{"compound": "bare Ge(111)-(2×2) surface with adatoms", "system": "reaction Si3H8(g) → Si3H7* + H* (dissociative adsorption; Si3H7 goes to the Ge rest atom and H to the Ge adatom) at an adatom and the nearest rest atom (bare Ge and bare Ge), 1.66 nm² supercell", "method": "r2SCAN+rVV10", "transition-state interatomic distance of the Si–Ge bond made in the reaction [Å]": 2.60, "transition-state interatomic distance of the H–Ge bond made in the reaction [Å]": 1.91, "TS bond length of the Si–H bond that is cleaved [Å]": 1.73, "lower bound on the TS imaginary frequency [cm^-1]": 107}